Within PBE, O substituting for C (O_C) in Si3C (P-4m2) (substituted fraction x = 1/8) is found to have a substitution energy of -3.33 eV.
Within PBEsol, Bi substituting for Co (Bi_Co) in CoNi2S4 (Fddd) (substituted fraction x = 1/4) is found to have a substitution energy of 2.82 eV.
Within WC, Si substituting for Ge (Si_Ge) in LiBe2PbGe (P4/nmm) (substituted fraction x = 1/6) (remark: doubtful: it includes the strain energy of another functional's geometry) is found to have a substitution energy of -0.03 eV.
Pb substituting for Sc in ScCuSTe (Pmm2) (1 in 8) was studied in r2SCAN, where its substitution energy equals 4.21 eV.
Within MACE-MPA-0 (machine-learned potential), S substituting for N (S_N) (next to 3 Al and 1 Ga) in Ga3AlN2P2 (P3m1) (substituted fraction x = 1/8) is found to have a substitution energy of -0.21 eV.
Sc substituting for W (Sc_W) in a sheet of tungsten ditelluride (substituted fraction x = 1/12) was studied in RPBE (remark: doubtful: it includes the strain energy of another functional's geometry), where its substitution energy equals -0.97 eV.
Within PBEsol, substitutional Co (Co_Pd) in palladium (Fm-3m) (substituted fraction x = 1/27) is found to have a substitution energy of 0.17 eV.
Within PBE+D3(BJ), P substituting for S (next to 3 Mo) in ZrMoS4 (P-6m2) (1 in 16) is found to have a substitution energy of 1.50 eV.
Ga substituting for Co (Ga_Co) (4-fold site) in tricobalt tetrasulfide (I4_1/amd) (substituted fraction x = 1/12) was studied in PET-OMat-S (machine-learned potential), where its substitution energy equals -0.14 eV.
Within PBEsol, S substituting for Sb (S_Sb) (site 6 of 6) in In2Ga3AlSb6 (P3m1) (substituted fraction x = 1/18) is found to have a substitution energy of -0.20 eV.
Within MACE-MPA-0 (machine-learned potential), C substituting for P (C_P) in B2NP (R3m) (substituted fraction x = 1/7) is found to have a substitution energy of 0.08 eV.
Cd substituting for Ga (Cd_Ga) (next to 1 In and 3 Se) in In2Ga2Se3Te (P3m1) (substituted fraction x = 1/8) was studied in PBE+D3(BJ) (remark: doubtful), where its substitution energy equals 0.37 eV.